First-principles data

[hybrid DFT (HSE06)] Mg₃CdTe₄ in #215, Pb incorporated on the Mg sublattice (PbMg), ordered phase of the alloy (remark: spin-orbit coupling matters here, and is left out; the host's gap may be too narrow): trap level E_t − E_v (2+/+) = 0.31 eV, trap depth E_c − E_t (2+/+) = 2.45 eV, trap level E_t − E_v (+/0) = 0.82 eV, trap depth E_c − E_t (+/0) = 1.93 eV
[r2SCAN ΔSCF on r2SCAN+rVV10 geometries] chlorine-passivated Si₀.₅Ge₀.₅(100)-2×1 surface (one Cl on each dimer atom), Si atom (in H8NSi3; bonded to 3 H and N; one of 2 alike) of reacted trisilylamine (split into ClH8NSi3 (with Cl from the slab, with no bond to the surface) and H (on Ge)), surface coverage 0.82 nm⁻² (remark: not checked against measurements; one random arrangement of the alloy; other products may be lower): chemical shift of the silicon 2p3/2 binding energy relative to silicon bound to 3 H and N in SiH₃(NSi₂H₆) vapour = -0.88 eV, initial-state Si 2p3/2 core-level binding-energy shift (reference: Si bonded to 3 H and N in gaseous SiH₃(NSi₂H₆)) = 0.29 eV, final-state relaxation contribution to the Si 2p3/2 BE shift with respect to the Si atom bonded to 3 H and N in the gas-phase SiH₃(NSi₂H₆) molecule = -1.17 eV
[PBEsol on HSE06 geometries] HfZrO₄ (HZO) in #7, complex of Si incorporated on the Hf sublattice and Sr incorporated on the Hf sublattice (SiHf–SrHf), polar orthorhombic phase, Hf and Zr in alternate (001) planes, charge -1, spin 1/2, about C1 symmetry, nucleus: Si with 4 O at 1.66 to 1.68 Å, part of the defect, 3.02 Å from the atom with the most spin (remark: this charge is never the stable one; the isotropic part lacks core polarization): isotropic part of the ²⁹Si hyperfine tensor = 13.3 MHz, axial component b of the ²⁹Si hyperfine tensor (A∥ = a + 2b) = -0.61 MHz
[optB88-vdW//rev-vdW-DF2] AlH(CH₃)₂ adsorbed on the N(CH₃)₂-precovered Al-terminated Al₃Ta(110) surface (3.6 N(CH₃)₂/nm²), 1.4 nm² surface supercell (remark: the same calculation in rev-vdW-DF2 missed its lab check on clean surfaces): energy of adsorption (negative = exothermic) = -1.02 eV, E_ads − E_ads(clean surface), positive if weaker = 0.63 eV
[ωB97X-D3(BJ)] homogeneous gas reaction in which MoBr₄ oxidatively adds CH₃OH to afford MoH(CH₃O)Br₄: O···H distance for the cleaved bond in the product = 2.58 Å, MBO(O···H) for the cleaved bond in the product = 0.00, newly formed Mo–O bond distance in the product = 1.77 Å, Mayer bond order (MBO) of the newly formed Mo–O bond in the product = 1.23, newly formed Mo–H bond distance in the product = 1.63 Å, Mayer bond order (MBO) of the newly formed Mo–H bond in the product = 0.84
[RPBE//r2SCAN+rVV10] bare m-HfO₂(-111), reaction Si2Cl6 → SiCl3* + SiCl3* (dissociative adsorption; SiCl3 = trichlorosilyl), 1.31 nm² surface cell (remark: not checked against measurements): reaction energy relative to the separated reactants = 2.18 eV, ΔE_rxn relative to the separated reactants, best site found = -0.61 eV
[rev-vdW-DF2//r2SCAN+rVV10] (10-10) face of GaN, capped with one F per top-layer Ga and one H per top-layer N, after adsorbing 1.0 HF per nm², removal of one surface atom as NH3(g), surface unit cell of 0.99 nm² (remark: not checked against measurements; an upper bound): E_removal (easiest site found, any ligands from the surface) = 2.59 eV
[transition-state theory with Eckart tunneling on ωB97M-V//ωB97X-D3(BJ)] the gas-phase protolysis RhCl3 + CH3C(O)OH → Rh(CH3C(O)O)Cl2 + HCl (remark: this method missed its lab check on rates; a ground state's spin is unsure; needs a change of spin, so may be far slower; overstated, as the saddle lies below the reactants): log10 k (k in cm³ molecule⁻¹ s⁻¹, 100 °C, singlet path, high-pressure limit) = -10.6, log10 k (k in cm³ molecule⁻¹ s⁻¹, 200 °C, singlet path, high-pressure limit) = -11.5, log10 k (k in cm³ molecule⁻¹ s⁻¹, 300 °C, singlet path, high-pressure limit) = -12.1, log10 k (k in cm³ molecule⁻¹ s⁻¹, 400 °C, singlet path, high-pressure limit) = -12.5